Computed values

PW91 run on SiO2 in C2/c, +0.8% uniaxial strain along [001] (remark: doubtful) finished: hole mass (harmonic mean over directions) = 2.463 m_e
DFT-PBE run on Li2NiZrO4 in C2/m, under uniaxial strain of -0.8% in the [010] direction finished: hole mass (harmonic mean over directions) = 1.426 m_e, largest spin moment on one atom = 1.514 μB, energy relative to the unstrained cell = 0.588 meV/atom, uniaxial stress, positive in tension = -2.057 GPa
DFT-PBEsol run on Ga6AlP3As4 in R3m finished: hole mass (harmonic mean over directions) = 0.164 m_e
r²SCAN+rVV10 run on WMoSe2Te2 in P-6m2 finished: hole mass (harmonic mean over directions) = 0.637 m_e
DFT-PBEsol run on In5ScN6 in Cm finished: hole mass (harmonic mean over directions) = 0.238 m_e
DFT-PBE run on beta-Si3N4 in P63/m, under uniaxial strain of +2.4% in the [1-100] direction finished: hole mass (harmonic mean over directions) = 1.084 m_e, energy relative to the unstrained cell = 5.978 meV/atom, uniaxial stress, positive in tension = 7.668 GPa
DFT-PBEsol run on Sn2TiSiO8 in Cmm2 finished: hole mass (harmonic mean over directions) = 1.561 m_e
MS2 run on ordered ZnS0.5Se0.5 in Cm finished: hole mass (harmonic mean over directions) = 0.396 m_e
DFT (LDA) run on K2AgBr3 in P-3m1 finished: hole mass (harmonic mean over directions) = 1.181 m_e, shear modulus (Hill average) = 10.24 GPa, Young's modulus (Hill average) = 27.63 GPa, elastic constant C11 = 42.85 GPa, elastic constant C12 = 25.92 GPa
DFT-PBEsol run on ordered LiTa0.5Nb0.5O3 in C2, under uniaxial strain of +1% in the [001] direction (remark: doubtful) finished: hole mass (harmonic mean over directions) = 1.512 m_e
rev-vdW-DF2 run on Ca3SnI8 in P3m1, -1% (0001) biaxial strain (remark: doubtful) finished: hole mass (harmonic mean over directions) = 2.150 m_e
LDA+U run on CrMoO6, sheet, -0.5% biaxial strain in its plane finished: hole mass (harmonic mean over directions) = 1.028 m_e, energy relative to the unstrained cell = 0.592 meV/atom, mean in-plane stress, positive in tension = -0.721 N/m